With DFT (r2SCAN), we obtain for Mg7Cd3Se2S8 in P3m1 (temperature: 300) a c-axis κ_lat at 300 K from first-principles Boltzmann transport (r²SCAN) of 2.50 W/(m K).
Calculations on Ca2Pt3O8 in R-3m (temperature: 300) with DFT (r2SCAN) yield a c-axis κ_lat at 300 K from first-principles Boltzmann transport (r²SCAN) of 15.84 W/(m K).
Calculations on BeAl2GeN4 in Pmn21 (temperature: 300, grain: 20) with DFT (r2SCAN) yield a c-axis κ_lat at 300 K from first-principles Boltzmann transport (r²SCAN) of 78.46 W/(m K).
With DFT (r2SCAN), we obtain for SnHfO4 in Cmmm (temperature: 300, grain: 20) a c-axis κ_lat at 300 K from first-principles Boltzmann transport (r²SCAN) of 46.50 W/(m K).
Calculations on Al4AgY3Ba4O15 in P3m1 (temperature: 300) with DFT (r2SCAN) yield a c-axis κ_lat at 300 K from first-principles Boltzmann transport (r²SCAN) of 1.39 W/(m K).
With r2SCAN+rVV10, we obtain for Bi2SrLi6Te in R3m (temperature: 300) a c-axis κ_lat at 300 K from first-principles Boltzmann transport (r²SCAN) of 1.26 W/(m K).
With r2SCAN+rVV10, we obtain for VIrGe in F-43m (temperature: 300, grain: 20) a c-axis κ_lat at 300 K from first-principles Boltzmann transport (r²SCAN) of 35.23 W/(m K).
With DFT (r2SCAN), we obtain for Sr4Si4C3 in P21 (temperature: 300) a c-axis κ_lat at 300 K from first-principles Boltzmann transport (r²SCAN) of 0.56 W/(m K).
With DFT (r2SCAN), we obtain for PbPdTi in F-43m (temperature: 300) a c-axis κ_lat at 300 K from first-principles Boltzmann transport (r²SCAN) of 9.08 W/(m K).
Calculations on niningerite (MgS) (temperature: 300) with DFT (r2SCAN) yield a c-axis κ_lat at 300 K from first-principles Boltzmann transport (r²SCAN) of 16.96 W/(m K).
With r2SCAN+rVV10, we obtain for ZnBe3Te4 in I-42m (temperature: 300) a c-axis κ_lat at 300 K from first-principles Boltzmann transport (r²SCAN) of 21.20 W/(m K).
With DFT (r2SCAN), we obtain for PdGe2O6 in P-31m (temperature: 300) a c-axis κ_lat at 300 K from first-principles Boltzmann transport (r²SCAN) of 39.59 W/(m K) and a relative increase in r²SCAN κ_lat at T = 300 K on removing phonon-isotope scattering of 5.3 %.
With DFT (r2SCAN), we obtain for CdHgMg2Bi2Na6O12 in P2 (temperature: 300) a c-axis κ_lat at 300 K from first-principles Boltzmann transport (r²SCAN) of 2.10 W/(m K).
Calculations on BeGe2Si3As2 in P-4m2 (temperature: 300) with DFT (r2SCAN) yield a c-axis κ_lat at 300 K from first-principles Boltzmann transport (r²SCAN) of 70.45 W/(m K) and a relative increase in r²SCAN κ_lat at T = 300 K on removing phonon-isotope scattering of 21.8 %.
With DFT (r2SCAN), we obtain for ZnCd3Se4 in P-43m (temperature: 300) a c-axis κ_lat at 300 K from first-principles Boltzmann transport (r²SCAN) of 5.58 W/(m K).
Calculations on Zn2InPSe2 in R3m (temperature: 300) with r2SCAN+rVV10 yield a c-axis κ_lat at 300 K from first-principles Boltzmann transport (r²SCAN) of 12.22 W/(m K).